Calculations on N_O close to the SiO2–Si3N4 interface (1.4 Å into the amorphous SiO2 from interface 2, at a site bonded to 2 Si) with hybrid DFT (HSE06) (remark: one site in one model; this method missed its lab check) yield a +1/0 CTL referenced to the VBM of amorphous Si3N4 of 0.21 eV, an E_CBM(a-Si3N4) − ε(+1/0) of 4.23 eV, a +1/0 CTL referenced to the VBM of amorphous SiO2 of 2.55 eV, an E_CBM(a-SiO2) − ε(+1/0) of 4.92 eV, a 0/-1 CTL referenced to the VBM of amorphous Si3N4 of 1.23 eV and an E_CBM(a-Si3N4) − ε(0/-1) of 3.21 eV.